OH-terminated a-SiO2 with 1.4 HF/nm² adsorbed (rearranged structure), periodic surface cell, 1.45 nm² in area | rev-vdW-DF2//r2SCAN+rVV10 (remark: a rebuilt layer, which a real surface needn't reach; one patch of a glass that a learned potential made) | shift of the vacuum level from the unmodified surface (against the potential deep in the slab) 0.74 eV
c-Si, silver-hydrogen pair (Ag_{Si}–H_{i}), lowest-energy configuration for each charge state | DFT-HSE06 | lowest principal value of the elastic dipole (positive if it expands the crystal) (charge +1, Fermi level at the valence band top) -2.5 eV | middle principal value of the elastic dipole (positive if it expands the crystal) (charge +1, Fermi level at the valence band top) 5.5 eV | highest principal value of the elastic dipole (positive if it expands the crystal) (charge +1, Fermi level at the valence band top) 14.3 eV
thermal ALD of CuAl2 on Al-terminated θ-CuAl2(001) from Cu(hfac)(cod), then AlH3(N(CH3)3), doses: 10 Pa for 2 s then 100 Pa for 10 s, with 5 s purges, cod: 1,5-cyclooctadiene, hfac: hexafluoroacetylacetonate | a mean-field microkinetic model on optB88-vdW//rev-vdW-DF2 (worse than guessing on published processes) (remark: this model missed its lab check; the precursor already loosens a ligand as it lands; the model has no sink for the precursor's carbon, so any that stays limits growth; some by-products' volatility is assumed; saturation is unsure, as dense layers rebuild the surface; the cycles deposit an excess of the co-reactant's metal, with solid Al2O3 favoured; the co-reactant alone keeps depositing its own metal; not yet steady) | net Al growth per cycle (100 °C) 730 atoms/nm² | net Cu growth per cycle (100 °C) 0.019 atoms/nm² | net Al growth per cycle (400 °C) 5.5e+06 atoms/nm² | net Cu growth per cycle (400 °C) 0.00 atoms/nm²
F_O in amorphous In-Ga oxide (In:Ga = 1:5), O site originally coordinated by three Ga atoms at 1.84, 1.90 and 1.98 Å | HSE06 (relaxed in HSE06) (remark: a learned potential made the glass; not checked against measurements; one site in one model; one of its charges may have a lower form) | transition level below conduction band (+1/-1) -0.70 eV
zinc-blende GaAs, tin-vacancy pair (Sn_{Ga}–V_{As}), charge +2, atom: As with 3 Ga at 2.44 to 2.48 Å and 1 Sn at 2.70 Å, 2.7 Å from the defect | PBEsol ΔSCF on r2SCAN geometries (remark: such values missed their lab check; one k-point can split like atoms by about 0.3 eV) | core-level As 3d binding-energy shift (relative to the perfect crystal) 0.35 eV
non-crystalline In–Ga–Zn oxide with [In]:[Ga]:[Zn] = 2:1:1, H atom (neighbours Ga at 1.60 Å (which has 3 O), In at 2.10 Å (4 O); nearest O at 2.60 and 2.60 Å) at an O vacancy holding one H (charge -1; as H on metal; the missing O was bonded to 2 In and 1 Ga; nearest metals In at 2.0 Å, In at 2.1 Å, Ga at 2.1 Å, Zn at 2.7 Å and Zn at 3.2 Å) | DFT-r2SCAN (remark: such values missed their lab check, which had only other elements; a learned potential made the glass; it may ionize in a larger cell; metals trap two of the electrons, and in HSE06 such forms are almost never as stable as charge +1) | quadrupole coupling C_Q of ²H 0.081 MHz | field-gradient asymmetry η 0.10
indium gallium zinc oxide InGaZnO4 in P2/m, aluminum-vacancy pair (Al_{Ga}–V_{Ga}), ordered-cation model, N↑ − N↓ equivalent to 1 μB at q = 0 and 0 μB at q = -1 | HISS (remark: one charge is never the lowest (negative U); such values missed their lab check) | relaxation energy (charge 0, from the geometry of charge -1) 1.60 eV | Huang Rhys factor (charge 0, from the geometry of charge -1) 48 | effective phonon energy (charge 0, along the 0/-1 configuration coordinate) 30 meV | relaxation energy (charge -1, from the geometry of charge 0) 1.69 eV | Huang Rhys factor (charge -1, from the geometry of charge 0) 50 | effective phonon energy (charge -1, along the 0/-1 configuration coordinate) 31 meV
RuAl intermetallic in Pm-3m, vacancy-mediated migration of rhenium, initial configuration Re on Ru site plus V(Ru), ground-state pair has Re shifted to the Al site | DFT-r2SCAN (remark: not checked against measurements; an upper bound; activation energies built on it missed their lab check) | migration barrier (in all three dimensions) 2.40 eV | top of the highest hop in which the guest moves (above the lowest guest-vacancy pair) 2.29 eV
clean a-Al2O3 slab, surface Al atom (bonded to 3 O, and to Cl of the adsorbate; 0.2 Å below the adsorbate-free surface's top heavy atom) beside intact adsorbed ZrCl4, at a coverage of 0.90/nm² | r2SCAN ΔSCF on r2SCAN+rVV10 geometries (remark: its lab check passed, but had no case like this; one small patch, and a learned potential made the glass; at best metastable, as a reacted form is lower) | core-level Al 2p3/2 binding-energy shift (relative to the substrate's own line) 0.04 eV | initial-state part of the Al 2p3/2 shift (relative to the substrate's own line) -0.06 eV | final-state (screening) part of the Al 2p3/2 shift (relative to the substrate's own line) 0.10 eV
diamond-cubic Ge in Fd-3m, carbon at an interstitial site | r2SCAN with HSE06 band edges (remark: an unsure finite-size correction; a lower state may be missing; a charge may not be stable; unreliable, as a larger cell changes the relaxation energy greatly; this method missed its lab check on levels) | relaxation energy (electron capture at charge +1) 0.18 eV
adsorbate-free Pd (111) facet, C atom (bonded to 3 H and N; one of 6 alike) of intact adsorbed HfCp(NMe2)3, at a coverage of 0.95/nm² | PBEsol ΔSCF on r2SCAN+rVV10 geometries (remark: not checked against measurements) | core-level C 1s binding-energy shift (relative to C bonded to 3 H and N in gaseous HfCp(NMe2)3, after adding the adsorbate-free surface's work function) -0.10 eV
titanium aluminum carbide Ti2AlC in P6_3/mmc, Ar_{i} migration, Ar replacing and ejecting Al, fast direction in (001) | r2SCAN+rVV10 + harmonic transition-state theory on rescaled r2SCAN geometries and vibrations (remark: not checked against measurements; one hop wasn't confirmed by a DFT saddle, so a barrier may be higher; a lower path may have been missed; most of the impurity would be trapped at vacancies, so a measured diffusivity would be lower) | log10 of the diffusivity in m²/s (100 °C) -14.8 | log10 of the diffusivity in m²/s (400 °C) -10.9 | log10 of the diffusivity in m²/s (800 °C) -9.1 | activation energy of diffusion (Arrhenius slope at 400 °C) 0.65 eV | log10 of the diffusion prefactor D0 in m²/s (400 °C) -6.0
Si4O5N2 in the amorphous state, reaction Si-O + HBr → Si-Br + H-O of one molecule with one Si-O bond, for one representative 1.61 Å Si–O bond, attacked Si coordinated by 3 O and 1 N, leaving O by 2 Si, Si–O–Si angle 149° | r2SCAN on r2SCAN+rVV10 geometries (remark: not checked against measurements; a learned potential made the glass) | energy of the molecule beside the bond before it reacts (relative to the free gas and the empty glass) 1.89 eV
freestanding Hf0.5Zr0.5O2 membrane with (010) faces and 6 cation layers, derived from the polar oIII polymorph (Pca2_1), polar along c, Hf and Zr ordered in alternate layers, after adsorption of 1 H2O on each face of the 27 Å² cell | r2SCAN+rVV10 (remark: this method missed its lab check; the bare film is only metastable) | energy change from the bare film (per H2O taken up, negative if favorable) -2.040 eV
4H-SiC, magnesium-carbon pair (Mg_{Si}–C_{i}), k-type Si site, M = 1 μB (q = +1), M = 0 μB (q = 0), metastable structure at q = +1 | DFT-r2SCAN (remark: one charge would lose its carrier to a band; this method missed its lab check) | transition level above valence band (+1/0) -0.01 eV | transition level below conduction band (+1/0) 2.62 eV
amorphous In-Ga oxide (In:Ga = 2:1), O atom (bonded to 2 In and 2 Ga at 1.94 to 2.36 Å), defect-free, quenched sample 4 | HSE06 on r2SCAN geometries (remark: such values missed their lab check; a learned potential made the glass; the sign means little, as η is near 1) | quadrupole coupling C_Q of ¹⁷O 2.81 MHz
the reaction Si3H8* → SiH3SiH2SiH2* + H* on Ru/Si-terminated CsCl-type RuSi(110) precovered with 12.3 O per nm², 0.97 nm² cell | RPBE//rev-vdW-DF2 (remark: the surface itself rearranges; an adsorbed state may be short-lived; the layer rearranges into a lower form than its reference; the layer has a lower arrangement that the search missed; counts from the reactant's rearranged layer; the search may have missed a lower arrangement of the layer; may include a further rebuilding of the surface) | reverse activation barrier from the separately adsorbed products 0.76 eV
O-precovered Ru(0001) (0.25 ML, hcp sites, 2×2), C atom (bonded to H and 2 C; one of 4 alike) of intact adsorbed NiCp2, at a coverage of 0.99/nm² | r2SCAN on r2SCAN+rVV10 geometries (remark: partly dissociated, with a bond stretched by over 18%) | Bader charge of C (ground state) 0.02 e | Bader charge of C (with the core hole, counting its charge) -1.23 e | adsorbate's gain of Bader electrons with the core hole (which overstates the charge transfer) 0.75 | range of the initial-state C 1s shifts over the like atoms (highest less lowest) 0.35 eV
the reaction Rh(hfac)(CO)2(g) + 9/2 H2(g) + 3/2 O2(g) → Rh(s) + CF3CHO(g) + CO2(g) + 3 CO(g) + CH4(g) + H2O(g) + 3 HF(g), hfac: hexafluoroacetylacetonate | rev-vdW-DF2 (remark: this method missed its lab check, putting depositions too far uphill) | electronic reaction energy -6.33 eV | reaction free energy with each gas at 1 bar (200 °C) -8.60 eV | reaction free energy with each gas at 1 bar (300 °C) -9.16 eV | reaction free energy with each gas at 1 bar (400 °C) -9.70 eV
titanium nitride TiN in Fm-3m, random distribution of S on the N sublattice, N-site fraction 24%, overall site fraction 12.0/100, no phonons, direction-averaged | r2SCAN + Kubo-Greenwood on PBEsol geometries | residual resistivity 91.5 μΩ cm | residual resistivity per defect concentration 7.6 μΩ cm per % of sites
monoclinic HfO2 in P2_1/c, osmium incorporated on the hafnium sublattice, charge +1, spin 3/2, about C1 symmetry, nucleus: O with 3 Hf at 2.06 to 2.13 Å, 2.77 Å from the atom with the most spin | DFT-HSE06 | net p spin on the atom (in its PAW sphere) 0.024 electrons
AlI3* on Al–Sc-terminated Al3Sc(111) with 3.0 preadsorbed Cp groups per nm², slab area 2.03 × 10⁻¹⁴ cm² per cell | RPBE//rev-vdW-DF2 (remark: the same calculation in rev-vdW-DF2 missed its lab check on clean surfaces; an adsorbed state may be short-lived; may include a further rebuilding of the surface; the clean surface's cell may differ in width; it binds differently on the clean surface) | change in adsorption energy from the clean surface (positive if weaker) 1.37 eV
non-crystalline In–Ga–Zn oxide with [In]:[Ga]:[Zn] = 1:4:1, H atom (neighbours Ga at 1.74 Å (which has 3 O), Ga at 1.76 Å (3 O); nearest O at 2.68 and 2.69 Å) at an O vacancy holding one H (charge +1; as H on metal; the missing O was bonded to 1 In and 2 Ga; nearest metals Ga at 1.8 Å, Ga at 1.9 Å, In at 2.4 Å, Ga at 3.2 Å and Ga at 3.5 Å) | LAK on r2SCAN geometries (remark: such values missed their lab check, which had only other elements; a learned potential made the glass) | quadrupole coupling C_Q of ²H 0.067 MHz | field-gradient asymmetry η 0.39
one Mo atom on free-standing monolayer 1H-MoTe2 with one Te vacancy in the upper face | r2SCAN+rVV10 (remark: this method missed its lab check) | binding energy (at its deepest site, against the free atom, positive if bound) 4.48 eV | energy relative to the free atom (at the transition state for passing through) -2.20 eV | energy relative to bulk Mo (at its deepest site) 1.51 eV | energy relative to bulk Mo (at the transition state for passing through) 3.79 eV | energy relative to an adatom on the pristine sheet (at its deepest site) -3.44 eV | energy relative to an adatom on the pristine sheet (at the transition state for passing through) -1.16 eV
ZrN in Fm-3m, interstitial He, under 1 bar of He, if no compound forms | RPBE on rescaled r2SCAN geometries (remark: not checked against measurements) | log10 of the solubility in He atoms per host atom (100 °C) -63.8 | log10 of the solubility in He atoms per host atom (400 °C) -38.3 | log10 of the solubility in He atoms per host atom (800 °C) -26.5
(10-14) MgCl2, ligand transfer Cl* + Zn(CH3)2 → CH3* + ZnCl(CH3), which hands CH3 to a top Mg atom (originally bonded to 5 Cl), periodic surface cell, 1.56 nm² in area | RPBE//r2SCAN+rVV10 (remark: not checked against measurements) | adsorption energy before reaction (negative if bound) 0.36 eV | reaction energy (from the separated reactants to the separated products) 1.05 eV
amorphous In-Ga-Zn oxide (In:Ga:Zn = 2:1:3), O atom (neighbours Zn at 1.86 Å (which has 3 O), In at 2.15 Å (6 O), In at 2.17 Å (6 O), In at 2.31 Å (5 O); 2.54 Å from the defect) at an O vacancy (charge 0; the missing O was bonded to 2 In, 1 Ga and 1 Zn; nearest metals Ga at 1.7 Å, In at 2.1 Å, In at 2.4 Å, Zn at 2.7 Å and Zn at 2.9 Å), 1 eV broadening, energy scale calibrated to ZnO's measured peak | r2SCAN with a full core hole (remark: not checked against measurements; a learned potential made the glass; it may ionize in a larger cell) | peak cross-section of the O K-edge absorption (1st of 3 peaks) 1.15 Mb | peak cross-section of the O K-edge absorption (2nd of 3 peaks) 0.58 Mb | peak cross-section of the O K-edge absorption (3rd of 3 peaks) 0.60 Mb
reaction MoH2Cp2* + O* → MoH2(Cp)* + cyclo[CH(O)CHCHCHCH]* on Mo(110) | rev-vdW-DF2 (remark: this method missed its lab check; an adsorbate's ring lies on the surface, and has nearly left its metal) | activation barrier from the separately adsorbed reactants 2.57 eV
rutile TiO2 in P4_2/mnm, rhodium incorporated on the titanium sublattice, charge +2, spin 3/2, about C2 symmetry, nucleus: Rh with 6 O at 1.82 to 1.97 Å, part of the defect and with the most spin | DFT-HSE06 (remark: transition-metal guests' couplings missed their lab check; the ground state is unsure; the orbital term is left out, and may be large) | principal ¹⁰³Rh hyperfine value (smallest in size) 28.9 MHz | principal ¹⁰³Rh hyperfine value (middle in size) 29.0 MHz | principal ¹⁰³Rh hyperfine value (largest in size) 36.1 MHz | core-polarization part of the isotropic ¹⁰³Rh hyperfine coupling 10.0 MHz
(0001)-oriented β-Si3N4 with 6.0 F per nm² and 6.0 NH per nm², Al atom (bonded to 3 C, and to F of the surface) of intact adsorbed AlMe3, at a coverage of 0.67/nm² | PBEsol ΔSCF on r2SCAN+rVV10 geometries (remark: not checked against measurements; at best metastable, as a reacted form is lower) | core-level Al 2p3/2 binding-energy shift (relative to Al bonded to 3 C in gaseous AlMe3) -1.48 eV
hydroxylated rutile-phase SnO2(110) bearing 4.7 terminal and 4.7 bridging OH groups per nm², reaction O-GaEt2* + H2O → O-GaEt(OH)* + C2H6 (co-reactant's ligand exchange; following O-H* + GaEt3 → O-GaEt2* + C2H6; the grafted Ga is bonded to one O and one OH of the surface), slab model with a 1.29 nm² lateral cell | RPBE//r2SCAN+rVV10 (remark: r2SCAN+rVV10 missed its lab check on barriers; sensitive to the slab's thickness) | activation barrier (from the adsorbed state) 1.39 eV | transition-state energy (relative to the separated reactants) 1.08 eV | reverse barrier (from an intermediate) 2.27 eV
cubic diamond (C), magnesium-nitrogen pair (Mg_{C}–N_{C}), charge 0, spin 1/2, about Cs symmetry, nucleus: C with 3 C at 1.48 to 1.49 Å and 1 Mg at 1.84 Å, 3.0 Å from the atom with the most spin, mean of 2 alike | PBEsol on HSE06 geometries (remark: not a gapped ground state in this method) | isotropic ¹³C hyperfine coupling a 14.3 MHz | axial ¹³C hyperfine coupling b (A∥ = a + 2b) 13.9 MHz | net spin on the atom (in its Voronoi cell) 0.115 electrons